europium beryllium oxide (EuBeO2) (Cmce, no. 64) by DFT (PBE) => maximum magnetic moment on an individual atom 6.65 Bohr magnetons, saturation magnetization 1.76 T, magnetic energy difference ΔE = E_other − E_FM (lowest-energy other order) 9 meV per magnetic atom
thallium scandium molybdenum fluoride (Tl2ScMoF6) (Fm-3m, no. 225) by r²SCAN+U (remark: the magnetic order is undecided) => maximum magnetic moment on an individual atom 3.35 Bohr magnetons, saturation magnetization 0.00 T, magnetic energy difference ΔE = E_other − E_FM (lowest-energy other order) 0.0 meV per magnetic atom
zirconium tin hydride (Zr5Sn3H) (P63/mcm, no. 193) by DFT (r2SCAN) => maximum magnetic moment on an individual atom 0.12 Bohr magnetons, saturation magnetization 0.05 T, magnitude of the spin polarisation P at the Fermi energy 19 %, magnetic energy difference ΔE = E_other − E_FM (lowest-energy other order) 6 meV per magnetic atom
potassium silver chloride (KAgCl3) (P21/c, no. 14) by HSEsol => maximum magnetic moment on an individual atom 0.22 Bohr magnetons, saturation magnetization 0.00 T
gadolinium platinum silicide (GdPtSi) (Pnma, no. 62) by DFT (PBE) => maximum magnetic moment on an individual atom 6.96 Bohr magnetons, saturation magnetization 0.00 T, magnitude of the spin polarisation P at the Fermi energy 0.0 %, magnetic energy difference ΔE = E_other − E_FM (lowest-energy other order) -7 meV per magnetic atom
potassium ferrate(V) (K3FeO4) (Pnma, no. 62) by r²SCAN+U => maximum magnetic moment on an individual atom 2.31 Bohr magnetons, saturation magnetization 0.26 T, magnetic energy difference ΔE = E_other − E_FM (lowest-energy other order) 2 meV per magnetic atom
magnesium vanadium oxide (Mg2VO3) (C2/m, no. 12) by r²SCAN+U => maximum magnetic moment on an individual atom 2.19 Bohr magnetons, saturation magnetization 0.00 T, magnetic energy difference ΔE = E_other − E_FM (lowest-energy other order) -202 meV per magnetic atom
Fe2CuNaSe3S (Cm, no. 8) by DFT (r2SCAN) => maximum magnetic moment on an individual atom 3.36 Bohr magnetons, saturation magnetization 0.00 T, magnetic energy difference ΔE = E_other − E_FM (lowest-energy other order) -407 meV per magnetic atom